Simulation summary

[r²SCAN+rVV10] glassy Ga₂O₃, reaction Ga-O + NH3 → Ga-NH2 + H-O of one molecule with one Ga-O bond, transition-state structure, one representative bond of initial length 1.88 Å between the attacked Ga (bound to 4 O) and the departing O (bound to 3 Ga, at 123° and 136° to the bond) (remark: a learned potential made the glass; other bonds change too; the attacked bond doesn't fully break): partial charge of the attacked gallium from Bader analysis = 1.95 e, atoms-in-molecules (AIM) net charge of the leaving oxygen = -1.31 e, QTAIM charge of the molecule's N atom = -1.40 e, QTAIM charge of the transferred H atom = 0.54 e
[r²SCAN+rVV10] glassy InGaZnO₄, reaction Ga-O + HBr → Ga-Br + H-O of one molecule with one Ga-O bond, at one 1.89 Å bond picked as typical, with the attacked Ga bonded to 5 O, and the leaving O to 2 Ga, 1 Zn and 1 In at angles of 97°, 99° and 136° to the bond, before the molecule comes (remark: a learned potential made the glass): partial charge of the attacked gallium from Bader analysis = 1.92 e, atoms-in-molecules (AIM) net charge of the leaving oxygen = -1.32 e